Computed values

1. O (oxygen) in Fmmm: r²SCAN+D4 calculated lowest direct bandgap 2.61 eV
2. Ag2PdCl6 in C2/m: DFT-HSE06 calculated lowest direct bandgap 1.04 eV
3. CrOsO4 (chromium osmium oxide) in Pnc2: r²SCAN+U calculated lowest direct bandgap 0.35 eV
4. AlSbTe in Cmc21: r²SCANh calculated lowest direct bandgap 2.38 eV, ρ_calc 4.32 g cm⁻³, energy above the convex hull of competing phases 9 meV atom⁻¹
5. LiTaOF4 in C2/c: DFT-HSE06 calculated lowest direct bandgap 6.12 eV
6. CsBaP (cesium barium phosphide) in F-43m: DFT-r2SCAN calculated lowest direct bandgap 1.22 eV
7. MoGd2O4N in C2/m: DFT-PBE calculated lowest direct bandgap 0.75 eV
8. Eu3SnI8 (europium tin iodide) in R-3m: r²SCAN+rVV10 calculated lowest direct bandgap 0.27 eV
9. ZrRhAs in F-43m: DFT-HSE06 calculated lowest direct bandgap 1.98 eV
10. Tl3BiCl6 (thallium bismuth chloride) in P21/c: r²SCAN+rVV10 calculated lowest direct bandgap 3.01 eV
11. GaRbGe2S6 in P1: DFT-HSE06 calculated lowest direct bandgap 3.83 eV
12. Rb2PdCl4 (rubidium tetrachloropalladate) in P4/mmm: HSEsol calculated lowest direct bandgap 3.34 eV, ρ_calc 3.11 g cm⁻³, energy above the convex hull of competing phases -54 meV atom⁻¹
13. MgGe2F6 in Pnnm: DFT-PBE calculated lowest direct bandgap 4.97 eV
14. CsHfTaO5 (cesium hafnium tantalum oxide) in P21/m: DFT-r2SCAN calculated lowest direct bandgap 4.80 eV
15. BaI2 (barium iodide) in P4/nmm: DFT-HSE06 calculated lowest direct bandgap 3.75 eV
16. Li2Pt(OH)6 (lithium hexahydroxoplatinate(IV)) in P-31m: DFT-HSE06 calculated lowest direct bandgap 4.55 eV